DFT results

[GGA-PBE] In2NiSn (space group #156), under an applied pressure of 4 GPa: relative change in volume ΔV/V_0 = -7.178 %